Simulation summary

the reaction CH3CCCCH3* → CH3CC* + CH3C* on Al-terminated RuAl(100) by harmonic transition-state theory on RPBE//rev-vdW-DF2 (remark: the saddle has no imaginary mode on a rigid slab) => log10 of the forward rate coefficient in s⁻¹ at 200 °C -3.5, log10 of the forward rate coefficient in s⁻¹ at 300 °C -0.7, log10 of the forward rate coefficient in s⁻¹ at 400 °C 1.2, log10 of the reverse rate constant in s⁻¹ at 300 °C, per site at unit coverages 9.6